First-principles data

r²SCAN gives an O atom (bonded to 1 In and 3 Zn at 1.99 to 2.20 Å) in a-InGaZnO4 (low density, 5.53 g/cc) (defect-free, quenched sample 4) (remark: such values missed their lab check; a learned potential made the glass) a quadrupole coupling C_Q of ¹⁷O of -1.73 MHz and a field-gradient asymmetry η of 0.61.